First-principles data

PtNb2S6 (P-1), chemically ordered, Cm
functional: PBEsol+DMFT
largest screened d-shell local moment in the paramagnetic phase: 0.207 μ_B
instantaneous d-shell moment (maximum over sites): 1.680 μ_B
effective mass enhancement: 1.140

NbSn2PtTe8 (P3m1)
functional: PBEsol+DMFT
largest screened d-shell local moment in the paramagnetic phase: 0.431 μ_B
instantaneous d-shell moment (maximum over sites): 1.845 μ_B
effective mass enhancement: 1.128

TiMnFe4 (F-43m), +3.38% shear strain between [001] and [110]
functional: PBEsol+DMFT
largest screened d-shell local moment in the paramagnetic phase: 3.296 μ_B
instantaneous d-shell moment (maximum over sites): 3.520 μ_B

C4H14Cl2CoN2O6 (P21/c)
functional: PBEsol+DMFT
largest screened d-shell local moment in the paramagnetic phase: 2.867 μ_B
instantaneous d-shell moment (maximum over sites): 2.890 μ_B

Co3Cu (P-6m2)
functional: PBEsol+DMFT
largest screened d-shell local moment in the paramagnetic phase: 0.773 μ_B
instantaneous d-shell moment (maximum over sites): 1.603 μ_B
effective mass enhancement: 2.144

Mg2CoAl (P63/mmc)
functional: PBEsol+DMFT
largest screened d-shell local moment in the paramagnetic phase: 0.237 μ_B
instantaneous d-shell moment (maximum over sites): 1.319 μ_B
effective mass enhancement: 1.330

Mg2CrTaN4 (P2/m), -0.75% [100] uniaxial strain
functional: PBEsol+DMFT
largest screened d-shell local moment in the paramagnetic phase: 2.829 μ_B
instantaneous d-shell moment (maximum over sites): 3.057 μ_B

Y4PdNi2Zn (R-3m)
functional: PBEsol+DMFT
largest screened d-shell local moment in the paramagnetic phase: 0.098 μ_B
instantaneous d-shell moment (maximum over sites): 1.016 μ_B
effective mass enhancement: 1.150

V2Pt3S3Se7 (P3m1)
functional: PBEsol+DMFT
largest screened d-shell local moment in the paramagnetic phase: 1.680 μ_B
instantaneous d-shell moment (maximum over sites): 2.246 μ_B
effective mass enhancement: 2.536

Mn2GeSe4 (I-42m), -2.4% [001] uniaxial strain
functional: PBEsol+DMFT
largest screened d-shell local moment in the paramagnetic phase: 4.704 μ_B
instantaneous d-shell moment (maximum over sites): 4.737 μ_B

Zr2CrRh (Cmmm)
functional: PBEsol+DMFT
largest screened d-shell local moment in the paramagnetic phase: 1.266 μ_B
instantaneous d-shell moment (maximum over sites): 2.341 μ_B
effective mass enhancement: 1.878

Y2NiPdAs2 (Pmc21), -0.8% [010] uniaxial strain
functional: PBEsol+DMFT
largest screened d-shell local moment in the paramagnetic phase: 0.042 μ_B
instantaneous d-shell moment (maximum over sites): 0.963 μ_B
effective mass enhancement: 1.051

Mn3CdO4 (R-3m)
functional: PBEsol+DMFT
largest screened d-shell local moment in the paramagnetic phase: 4.853 μ_B
instantaneous d-shell moment (maximum over sites): 4.868 μ_B

Ru2IrO6 (P-3m1), +1.6% biaxial strain in the (0001) plane, other dimensions held
functional: PBEsol+DMFT
largest screened d-shell local moment in the paramagnetic phase: 0.110 μ_B
instantaneous d-shell moment (maximum over sites): 1.282 μ_B
effective mass enhancement: 1.097

Ta2V (I4/mmm)
functional: PBEsol+DMFT
largest screened d-shell local moment in the paramagnetic phase: 0.462 μ_B
instantaneous d-shell moment (maximum over sites): 1.890 μ_B
effective mass enhancement: 1.215

Ti2FeCo (P4/mmm)
functional: PBEsol+DMFT
largest screened d-shell local moment in the paramagnetic phase: 0.363 μ_B
instantaneous d-shell moment (maximum over sites): 1.675 μ_B
effective mass enhancement: 1.485